Computed values

Crystal & Space group & Method & Electronic density of states near the Fermi level (within about 0.4 eV) [states/eV per atom] \\
\hline
TaNb₂N₃ & C2/m & LDA & 0.388 \\